Simulation summary

| compound | space group | theory | ε$_∞$ (r2SCAN) |
|---|---|---|---|
| AgCuMgSiTe$_4$ | Pc, no. 7 | r2SCAN | 8.34 |
| Sm$_4$CdZnPd$_2$O$_{12}$ | P$\bar{1}$, no. 2 | r2SCAN | 6.34 |
| HgCd$_2$O$_3$ | R$\bar{3}$m, no. 166 | r2SCAN | 5.72 |
| CuMgInTe$_3$ | Cm, no. 8 | r2SCAN | 8.46 |
| ZnBeTe2 | P-4m2 | r2SCAN | 7.35 |
| zinc metaborate | R$\bar{3}$, no. 148 | r2SCAN | 3.11 |
| LiAgInAlO4 | P2_1/m | r2SCAN | 4.37 |
| CdZnIn4Se4S4 | F-43m | r2SCAN | 7.22 |